Simulation summary

## monoclinic In₆Cu₄IrCo (C2/m)
PBEsol results
energy of formation: 0.07 eV/atom